SG4 run on CdSbO₂Cl (P2₁/m), (1 1 0) face, 13.2 Å thin film finished: E_vac − E_CBM = 3.74 eV
revTPSS run on PtAgBi₆ intermetallic (R-3) (remark: doubtful) finished: mean density of states in a window of roughly ±0.4 eV centred on E_F = 0.493 states/eV per atom
DFT-PBEsol run on In₃AsSb₂ (P1), Sb_In[0] center (next to 3 As, 2 In and 1 Sb), 36-atom supercell finished: mean density of states in a window of roughly ±0.4 eV centred on E_F = 0.416 states/eV per atom
HISS+SOC run on In₃NSb₂ (I-4m2), (1 0 0) face, 6.3 Å thin film (remark: doubtful: the k-points may have missed a band edge, or a crossing of bands) finished: calculated direct band gap = 0.271 eV
DFT-HSE06 run on caesium tribromide (Pnma), (0 1 0) face, 13.1 Å thin film finished: calculated energy gap = 3.46 eV
DFT-r2SCAN run on Ca3PtZn3 (P-1) finished: mean density of states in a window of roughly ±0.4 eV centred on E_F = 0.563 states/eV per atom
DFT (LDA) run on AgBrCl (P2₁/m), 2D sheet, 2 layers thick finished: mean density of states in a window of roughly ±0.2 eV centred on E_F = 0.691 states/eV per atom
DFT-r2SCAN run on gold indium antimonide (Au₃In₃Sb) (R-3), (0001) face, 11.2 Å thin film (remark: doubtful) finished: mean density of states in a window of roughly ±0.2 eV centred on E_F = 0.365 states/eV per atom